Calculated properties

According to HISS, an N dangling bond (back-bonded to two Si atoms) with added H near the Si$_3$N$_4$/Si(001) interface (4.1 angstroms inside the Si$_3$N$_4$ (amorphous) from interface 2) (remark: one site in one model; a lower structure may be missing; not checked against measurements) has a binding energy of H relative to a free H atom (positive if bound), charge state 0 before and after binding of 4.73 eV, a hydrogen binding energy referenced to the free atom for a Fermi level at the silicon valence band edge (positive when bound) of 4.61 eV, a dissociation energy to release a free H atom with the Fermi level at midgap of Si (positive if bound) of 3.90 eV and a H detachment energy to a free atom (electron chemical potential at the Si conduction band bottom, positive if bound) of 3.20 eV.

According to r2SCAN, Si substituting for Ga, with H added, near the a-SiO$_2$/a-InGaZnO$_4$ interface (2.5 angstroms inside the InGaZnO$_4$ (amorphous) from interface 1) (remark: one site in one model; not checked against measurements) has an E$_b$(H) at E$_F$ = E$_V$ of a-InGaZnO$_4$ (vs. free H atom, E$_b$ > 0 means bound) of 4.28 eV, an energy released on binding a free H atom, with the Fermi level at mid-gap of amorphous InGaZnO$_4$ of 3.53 eV and an E$_{bind}$ of H (isolated-atom reference, positive = stable against loss of the atom), E$_F$ at the amorphous InGaZnO$_4$ CBM of 2.77 eV.